compound	space group	case	method	lowest optical phonon frequency at Γ (imaginary shown as negative) [cm⁻¹]
zinc-blende BP	F-43m	+1.5% uniaxial strain along [111]	DFT-PBE	777.0
rutile tin dioxide	P42/mnm	-	PET-MAD-S 1.6+D3(BJ) (machine-learned potential)	113.8
MgZn3O4	P3m1	biaxial ε_∥ = +1%, (0001) plane	DFT-PBE	72.68
PbSrSn2O6	P4mm	-	SevenNet-0 (machine-learned potential)	-69.72
PbSnP2	P-6m2	-	PET-MAD-S 1.6 (machine-learned potential)	-93.42
HfMoCN	P3m1	-	MACE-MPA-0 (machine-learned potential)	80.26
boron nitride	P-6m2	biaxial ε_∥ = +1%, (0001) plane	rev-vdW-DF2	52.09
LaYNi2Se6	P4/mmm	-	PET-MAD-S 1.6 (machine-learned potential)	-93.72
InTiO3	Pm-3m	-	DFT-r2SCAN	-186.3
TaAs	I41md	-	DFT-PBE	120.2
HfWO5	Pmn21	-	PET-OMat-S (machine-learned potential)	-59.27
HgHF	F-43m	-	PET-MAD-S 1.6 (machine-learned potential)	-377.5
TaNbN2	Imm2	-	DFT-PBE	188.3
BiAsSe2Te	R3m	constrained to the BiSbSe2Te lattice	PBE+D3(BJ)	12.63
TaRhCo2	P4/mmm	biaxial ε_∥ = +1.5%, (100) plane	DFT-PBE	123.7
GaAlNP	P3m1	-2% uniaxial strain along [11-20]	MACE-MPA-0+D3(BJ) (machine-learned potential)	114.3